[LDA] Fe3IrN [Pm-3m, no. 221]: net magnetic moment = 1.53 μB/atom